DFT results

crystal & space group & system & method & remark & result \\
\hline
MnCo2Al3(110) & P4/mmm & 6.0 Å film & PBEsol & - & average nearest-neighbor distance 2.414 Å; geometric slab thickness excluding atomic radii 4.224 Å; closest atom–atom distance 2.347 Å \\
MnRhAsO & P4/nmm & - & HISS & - & largest atomic spin magnetic moment 4.133 μB \\
HfTaPtS6 & Cm & - & HSE06+D3(BJ) & - & average DOS within approximately ±0.4 eV of the Fermi level 0.277 states/eV per atom \\
ordered Sn0.5Si0.25Ge0.25 & P63mc & - & LDA & doubtful: it includes the strain energy of another functional's geometry & ΔH_mix relative to SnGe (P63/mmc) and SnSi (P63/mmc) 4.982 meV per atom \\